Task: estimate the DFT-r2SCAN result for a Zn atom (bonded to 4 O; 3.28 Å from the defect) at an O vacancy holding one H (charge -1; as H on metal; the missing O was bonded to 2 Ga and 2 Zn; nearest metals Zn at 2.0 Å, Ga at 2.0 Å, Zn at 2.0 Å, Ga at 2.4 Å and Zn at 3.3 Å) in amorphous form of InGaZnO₄ (remark: such values missed their lab check; a learned potential made the glass; metals trap two of the electrons, and in HSE06 such forms are almost never as stable as charge +1; the sign means little, as η is near 1).
Answer: zinc-67 quadrupolar coupling C_Q 23.7 MHz and asymmetry parameter of the nuclear quadrupole interaction 0.93

Task: estimate the LAK on r²SCAN geometries result for a Zn atom (bonded to 4 O; to 5 O without the defect; 3.98 Å from the defect) at interstitial H (charge -1; as a hydroxyl; nearest metals In at 2.4 Å, Zn at 2.5 Å, In at 2.6 Å, Zn at 2.6 Å and Ga at 3.5 Å) in amorphous In-Ga-Zn oxide (In:Ga:Zn = 1:1:4) (remark: such values missed their lab check; a learned potential made the glass; it may ionize in a larger cell; metals trap two of the electrons, and in HSE06 such forms are almost never as stable as charge +1).
Answer: zinc-67 quadrupolar coupling C_Q -11.8 MHz

Q: What does LAK on r²SCAN geometries give for a Zn atom (bonded to 4 O; 3.16 Å from the defect) at an O vacancy (charge +2; the missing O was bonded to 2 In and 2 Zn; nearest metals In at 2.1 Å, Zn at 2.6 Å, Zn at 2.6 Å, In at 2.7 Å and Zn at 3.2 Å) in amorphous In-Zn oxide (In:Zn = 1:3) (remark: such values missed their lab check; a learned potential made the glass; includes a lasting rearrangement of the glass; the sign means little, as η is near 1)?
A: The zinc-67 quadrupolar coupling C_Q is 15.6 MHz.

Task: estimate the LAK on r²SCAN geometries result for a Zn atom (bonded to 3 O; to 4 O without the defect; 3.55 Å from the defect) at an O vacancy holding one H (charge +1; as H on metal; the missing O was bonded to 2 In and 2 Zn; nearest metals Zn at 2.0 Å, In at 2.2 Å, Zn at 2.2 Å, In at 2.3 Å and Ga at 3.7 Å) in amorphous InGaZnO_x (In/Ga/Zn molar ratio 5/1/6) (remark: such values missed their lab check; a learned potential made the glass).
Answer: zinc-67 quadrupolar coupling C_Q 51.6 MHz

Q: What does DFT-r2SCAN give for a Zn atom (bonded to 4 O at 1.91 to 2.01 Å) in amorphous In-Zn oxide (In:Zn = 1:1) (defect-free, quenched sample 1) (remark: such values missed their lab check; a learned potential made the glass)?
A: The zinc-67 quadrupolar coupling C_Q is 10.0 MHz and the asymmetry parameter of the nuclear quadrupole interaction is 0.79.

Task: estimate the HSE06 on r²SCAN geometries result for a Zn atom (neighbours O at 1.91, 2.02, 2.16 and 2.16 Å; H at 1.73 Å; nearest metal In at 2.98 Å; 1.73 Å from the defect) at an O vacancy holding one H (charge -1; as H on metal; the missing O was bonded to 2 In, 1 Ga and 1 Zn; nearest metals Zn at 1.8 Å, In at 1.8 Å, Zn at 2.5 Å, In at 2.7 Å and In at 3.5 Å) in amorphous In-Ga-Zn oxide (In:Ga:Zn = 4:1:1) (remark: such values missed their lab check; a learned potential made the glass; it may ionize in a larger cell; metals trap two of the electrons, and in HSE06 such forms are almost never as stable as charge +1; the sign means little, as η is near 1).
Answer: zinc-67 quadrupolar coupling C_Q 19.6 MHz and asymmetry parameter of the nuclear quadrupole interaction 0.91

Task: estimate the HSE06 on r²SCAN geometries result for a Zn atom (bonded to 4 O; 3.71 Å from the defect) at an O vacancy holding one H (charge -1; as H on metal; the missing O was bonded to 1 In, 1 Ga and 2 Zn; nearest metals Zn at 2.0 Å, Ga at 2.0 Å, In at 2.1 Å, Zn at 2.3 Å and Zn at 3.4 Å) in amorphous InGaZnO_x (In/Ga/Zn molar ratio 1/1/2) (remark: such values missed their lab check; a learned potential made the glass; it may ionize in a larger cell; metals trap two of the electrons, and in HSE06 such forms are almost never as stable as charge +1).
Answer: zinc-67 quadrupolar coupling C_Q 18.5 MHz